lanthanum oxynitrate (Amm2, No. 38)
functional: DFT-r2SCAN
net magnetization: 0.0 μ_B/atom

Ta$_{6}$BCN (P312, No. 149)
functional: DFT-r2SCAN
net magnetization: 0.0 μ_B/atom

Cu8Mo3O16(SO4) (Pm)
functional: DFT-HSE06
net magnetization: 0.1 μ_B/atom

LiBiSI2 (P3m1)
functional: r2SCAN+D4
net magnetization: 0.0 μ_B/atom